silylation channel of the gas-phase Pt(CH3)2(CO)2 + SiH4 reaction leading to Pt(SiH3)(CH3)(CO)2 + CH4; r²SCAN-D4//ωB97X-D3(BJ) (remark: not checked against measurements); ΔHTS (298 K, singlet, step 2 of 2, vs. separated reactants) 85.8 kJ/mol
bimolecular gas-phase exchange MoF6 + AlCl3 → MoClF5 + AlCl2F; PW6B95-D3(BJ)//ωB97X-D3(BJ) (ωB97X-V for some structures) (remark: not checked against measurements); ΔHTS (298 K, singlet, step 1 of 2, vs. separated reactants) -26.5 kJ/mol
bimolecular gas-phase exchange BF3 + BCl3 → BClF2 + BCl2F; PW6B95-D3(BJ)//ωB97X-D3(BJ) (remark: not checked against measurements); ΔHTS (298 K, singlet, step 2 of 2, vs. separated reactants) 60.6 kJ/mol
homogeneous gas reaction in which Ni(PF3)3 oxidatively adds SiH4 to afford NiH(SiH3)(PF3)3; PBE0-D3(BJ)//ωB97X-D3(BJ) (remark: the same calculation in ωB97M-V missed its lab check on activation energies; part of the path wasn't followed, so the barrier may be higher); transition-state enthalpy at 298 K (relative to the separated reactants, triplet path) 157.5 kJ/mol
bimolecular gas-phase exchange WF6 + TiCl4 → WClF5 + TiCl3F; ωB97M-V//ωB97X-D3(BJ) (remark: not checked against measurements); ΔHTS (298 K, singlet, step 1 of 2, vs. separated reactants) 53.1 kJ/mol
gas-phase oxidative addition IrCp(CO) + SiH4 → IrH(SiH3)Cp(CO); ωB97M-V//ωB97X-D3(BJ) (remark: this method missed its lab check on activation energies; part of the path wasn't followed, so the barrier may be higher; strong spin-orbit coupling is left out); transition-state enthalpy at 298 K (relative to the separated reactants, triplet path) 4.9 kJ/mol
gas-phase oxidative addition RhCp(CO) + CH4 → RhH(CH3)Cp(CO); CCSD(T)//ωB97X-D3(BJ) (remark: the same calculation in ωB97M-V missed its lab check on activation energies; its basis overbinds saddles with such heavy atoms, so the barrier is probably too low); ΔHTS (298 K, singlet, step 2 of 2, vs. separated reactants) -39.9 kJ/mol
gas-phase ligand exchange Ir(acac)(CO)2 + Si2H6 → IrH(CO)2 + CH3C(O)CHC(CH3)OSiH2SiH3, acac: acetylacetonate; PW6B95-D3(BJ)//ωB97X-D3(BJ) (remark: not checked against measurements); ΔHTS (298 K, singlet, step 2 of 2, vs. separated reactants) 93.2 kJ/mol